Computed values

Re2TiB in Cmcm, No. 63 by r²SCAN → density 14.11 g/cm³, energy above the convex hull of competing phases 86 meV/atom, cohesive energy (E_coh) 7.00 eV atom⁻¹, total density of states (TDOS) at E_F 0.73 per eV per atom
La3Sb in P6_3/mmc, No. 194 by r²SCAN → density 7.06 g/cm³, cohesive energy (E_coh) 4.25 eV atom⁻¹, total density of states (TDOS) at E_F 1.33 per eV per atom